Simulation summary

| Compound | Symmetry | Case | Functional | Remark | Result |
|---|---|---|---|---|---|
| the aqueous cleavage of the Si-H bond of Si(OSiH3)(SiH3)2-H (a cluster model of silicon's native oxide) by HF | - | 3 further explicit waters, etchant at 1 mol/L, associative path | PBE0-D3(BJ)/SMD//B3LYP-D4 | this method missed its lab check | ΔG_RC relative to isolated reactants (T = 25 °C) 29.7 kJ/mol; Gibbs activation energy ΔG‡ of TS1 measured from the separate reactants (2 H transfers with formation of the Si-F bond, 25 °C) 54.6 kJ/mol; free energy ΔG of the reaction intermediate referenced to infinitely separated reactants (adduct, 25 °C) 45.1 kJ/mol; Gibbs free energy of TS2 (Si–H bond cleavage with H transfer) relative to the separated reactants at 25 °C 67.4 kJ/mol; relative Gibbs energy of the post-reaction complex (25 °C, separated reactants as zero) -36.0 kJ/mol |
| aqueous reaction between the HF2⁻ anion and SiH(SiH3)2-H (a cluster analogue of silicon) that breaks the Si–H bond | - | no further explicit waters, etchant at 1 mol/L, associative path | r²SCAN-D4/SMD//B3LYP-D4 | this method missed its lab check; with so few waters the separated reactants lie too high, so the etchant seems too reactive | maximum Gibbs energy rise from the reactants or any minimum to a later transition state at 25 °C 78.9 kJ/mol; base-10 logarithm of the per-bond Eyring rate in s⁻¹ at 25 °C and an etchant concentration of 1 mol L⁻¹ -1.0 |
| A15 Nb3Al | - | - | r²SCAN+rVV10//rev-vdW-DF2 | not checked against measurements | ΔG_f(200 °C), harmonic approximation -0.220 eV/atom; ΔG_f(300 °C), harmonic approximation -0.220 eV/atom; ΔG_f(400 °C), harmonic approximation -0.220 eV/atom |
| clean Mo(110) | - | MoCl5 adsorbed on a full inhibitor layer of pyridine (bound by pyridine → C5H4N* + ½ H2; 4.6 per nm²), less one molecule per cell,, A = 1.54 nm², P = 10 Pa | transition-state theory on r²SCAN+rVV10 | not checked against measurements; the adsorbed precursor is ionized, so this holds only at about one per cell; with estimated vibrations | log10 of the equilibrium fractional coverage of the molecular (non-dissociated) precursor state at 400 °C, ignoring its reactions 0.0 |
| amorphous Al2O3 film surface with an areal OH density of 7.2/nm² | - | reaction Mo(cht)(CO)3 → Mo(cht)(CO)2* + CO (Mo(cht)(CO)3 = tricarbonyl(cycloheptatriene)molybdenum) at a full inhibitor layer of ethanol (bound by EtOH + OH* → C2H5O* + H2O; 5.4 per nm²), less one molecule per cell,, A = 1.11 nm², P = 10 Pa | transition-state theory on optB88-vdW//r²SCAN+rVV10 | not checked against measurements; a spectator ligand has slipped on or left its metal; from a constrained structure, not a true saddle; one patch of a glass that a learned potential made; the separated products may be too high; the slab has a lower form; with estimated vibrations | log₁₀ of the net reaction rate per surface site (s⁻¹) at 150 °C, side reactions ignored -29.3; log₁₀ of the net reaction rate per surface site (s⁻¹) at 250 °C, side reactions ignored -24.1; log₁₀ of the net reaction rate per surface site (s⁻¹) at 350 °C, side reactions ignored -20.6 |
| the aqueous cleavage of the Si-N bond of Si(NH2)2F-NHSiH3 (a cluster model of silicon nitride) by water (helped by NH3) | - | 3 further explicit waters, etchant at 1 mol/L, associative path | ωB97M-V/SMD//B3LYP-D4 | this method missed its lab check | ΔE(IM3, adduct) relative to separated reactants -72.7 kJ/mol; electronic energy change from the separated reactants to the fourth transition state (transfer of hydrogen) -28.0 kJ/mol; electronic energy change from the separate reactants to the fourth intermediate (adduct) -56.5 kJ/mol; E_el(TS5, Si–N cleavage) − E_el(separated reactants) -45.1 kJ/mol; product complex (PC) electronic energy relative to infinitely separated reactants -115.2 kJ/mol |
| Rh | Fm-3m, cubic | neutral Rh vacancy | RPBE on r²SCAN geometries | not checked against measurements | defect formation energy, ΔE_f 1.76 eV |
| an isolated pair of neutral Mn and Xe atoms | - | lowest electronic state found, spin-unrestricted | scalar-relativistic r²SCAN | - | net number of unpaired spins at a separation of 0.7 Å 1; net number of unpaired spins at a separation of 0.8 Å 1; net number of unpaired spins at a separation of 0.9 Å 1; net number of unpaired spins at a separation of 1 Å 1; net number of unpaired spins at a separation of 1.1 Å 1; net number of unpaired spins at a separation of 1.2 Å 3 |
| aqueous conversion of [Ce(C2H4NO2)2(H2O)5]⁺ (tricapped trigonal prismatic, doublet, ligand bound by 2 amine N and 2 carboxyl O) to [Ce(C2H4NO2)2(H2O)4]⁺ (square antiprismatic, doublet, ligand bound by 2 amine N and 2 carboxyl O) | - | balanced by liquid water; ligand, in any protonation state: glycinate | PBE0-D3(BJ)/SMD//B3LYP-D4 with no outer waters | not checked against measurements | ΔG⦵ at 25 °C -12.1 kJ/mol |
| the first transition state in the aqueous cleavage of the Si-O bond of Si(OH)2-O in the ring Si(OH)2O(SiH2O) (a cluster model of strained SiO2) by HF2⁻ | - | 3 further explicit waters, etchant at 1 mol/L, associative path; at this point: Si-F forms and H transfer | B3LYP-D4/C-PCM | - | Si–O distance to the leaving group 1.719 Å; imaginary-mode frequency ν_i (magnitude) 143 cm^-1; silicon–fluorine separation along the forming bond 2.357 Å; entering group–reaction centre–leaving group angle 166 deg |
| amorphous Si4O5N2 | - | reaction Si-N + HF → Si-F + H-N of one molecule with one Si-N bond, at one 1.73 Å bond picked as typical, with the attacked Si bonded to 2 O and 2 N, and the leaving N to 3 Si at angles of 131° and 131° to the bond | r²SCAN+rVV10 | barely checked against measurements; a learned potential made the glass; probably about 0.2 eV too low, to judge by coupled cluster on molecules; the highest of 2 saddles; the attacked bond doesn't fully break; a higher saddle may lie on the way | barrier height ΔE‡ relative to the infinitely separated molecule and glass 0.75 eV; barrier height from the molecule's lowest-energy configuration adjacent to the bond 1.28 eV |
| reaction Hacac* → acac* + H* on Sc/Si-terminated ScSi(010) (axes c < a < b) | - | Hacac: acetylacetone (enol), acac: acetylacetonate | RPBE//rev-vdW-DF2 | the program warned about an electronic state | forward activation barrier from the adsorbed reactant 0.70 eV; TS energy vs. gas-phase reactant -0.61 eV |
| oxygen interstitial (O_i) in amorphous In-Zn oxide with In:Zn = 1:2 | - | at a site where it rests at charge 0 as a peroxide ion, with O bonded to In at 2.23 Å, In at 2.32 Å, and O bonded to In at 2.19 Å, In at 2.29 Å, In at 2.41 Å, Fermi level at the conduction band minimum, against ½O2 | HISS | a learned potential made the glass; not checked against measurements, and a related check on crystals missed; one site in one model | energy of formation for charge state 0 0.71 eV; energy of formation for charge state -2 -1.50 eV |
| amorphous SiO2 film surface with an areal OH density of 4.1/nm² | - | reaction O-H* + HfI4 → O-HfI3* + HI at a full inhibitor layer of acetic acid (bound by AcOH + OH* → C2H3O2* + H2O; 3.4 per nm²), A = 1.45 nm², P = 10 Pa | transition-state theory on ωB97M-V//r²SCAN+rVV10 | not checked against measurements; a higher saddle may lie on the way; an unconfirmed saddle; one patch of a glass that a learned potential made; the slab has a lower form; with estimated vibrations | log₁₀ of the net reaction rate per surface site (s⁻¹) at 150 °C, side reactions ignored 3.8; log₁₀ of the net reaction rate per surface site (s⁻¹) at 250 °C, side reactions ignored 3.9; log₁₀ of the net reaction rate per surface site (s⁻¹) at 350 °C, side reactions ignored 3.9 |
| RuAl | Pm-3m, cubic | randomly placed Mo atoms on Al sites, defect-to-lattice-site ratio 2.8:100, corresponding to 6% of the aluminum positions | DFT-PBEsol | - | N(E_F) 0.75 states/(eV atom) |
| Ge4Se3S | P-1, triclinic | substitutional F impurity at the S site, chemically ordered alloy | DFT-HSE06 | - | nearest-neighbour F–Ge distance, charge state +1 2.04 Å; F dopant offset from the lattice site at q = +1 0.73 Å; nearest-neighbour F–Ge distance, charge state -1 1.85 Å; F dopant offset from the lattice site at q = -1 0.74 Å |
| the gas-phase reaction Rh(acac)3 + H2O → Rh(OH)(acac)2 + Hacac | - | acac: acetylacetonato | PBE0-D3(BJ) | not checked against measurements | ΔH_298K for the reaction 158.2 kJ/mol; ΔS_rxn at 298 K and 1 bar 77 J/(mol K) |
| amorphous InGaZnO4 (a-InGaZnO4) | - | Ga atom (bonded to 4 O; 3.36 Å from the defect) at interstitial H (charge -1; as H on metal; nearest metals Zn at 1.7 Å, In at 1.9 Å, Zn at 2.6 Å, Zn at 3.4 Å and Ga at 3.4 Å) | LAK on r²SCAN geometries | such values missed their lab check; a learned potential made the glass; usually not the lowest form at this charge | ⁷¹Ga QCC (C_Q) 22.7 MHz |
| threefold-coordinated Si atom (Si_3≡Si•) near the interface of HfO2/SiO2 on Si(001) | - | 0.6 Å into the Si from interface 4, the lower (001) face of Si against SiO2, total charge 0, reaction: Si• + HF → Si-F + H | RPBE | one path at one site in one model; the released atom ends up bonded, not free; the reactants have a lower arrangement; not checked against measurements | activation energy of the forward reaction 1.10 eV; total-energy change from initial to final state 0.01 eV |
| amorphous HfO2 with 6.7 OH per nm² | - | reaction O-[C3H9Si]* + HfCl4 → O-HfCl3* + [C3H9Si]Cl at a full inhibitor layer of (dimethylamino)trimethylsilane (bound by SiMe3(NMe2) + H* → SiC3H9* + C2H7N; 2.5 per nm²), 1.19 nm² cell | r²SCAN+rVV10 | one patch of a glass that a learned potential made | d(Si–Cl) of the reacting pair at the TS 2.54 Å; d(Hf–O) of the reacting pair at the TS 2.03 Å; d(Si–O) of the reacting pair at the TS 2.32 Å; d(Hf–Cl) of the reacting pair at the TS 2.48 Å |
| gas-phase reaction Sc(OEt)3 → Sc(OEt)2 + OEt | - | - | a collision-limit estimate on ωB97M-V//PBE0-D3(BJ) | not checked against measurements | log10 of the upper limit to the high-pressure-limit rate constant (s⁻¹) at 200 °C -33.1; log10 of the upper limit to the high-pressure-limit rate constant (s⁻¹) at 300 °C -24.0; log10 of the upper limit to the high-pressure-limit rate constant (s⁻¹) at 400 °C -17.7 |
| the gas-phase addition MoO2Cl2 + NH3 → Mo(NH2O)(OH)Cl2 | - | - | ωB97X-D3(BJ) | - | Δ_rS(298 K, 1 bar) -127.4 J/(mol K); zero-point energy correction to the reaction enthalpy 11.4 kJ/mol |
| gaseous 4-CF3C6H4NH2 | - | name: 4-(trifluoromethyl)aniline | ωB97M-V//ωB97X-D3(BJ) | - | E(cation//cation) − E(cation//neutral) -0.33 eV |
| gaseous MoO2(OEt)⁻ | - | singlet, anion of: ethoxodioxomolybdenum | r²SCAN-D4//ωB97X-D3(BJ) | - | ΔE(singlet → triplet) excluding zero-point energy 0.17 eV |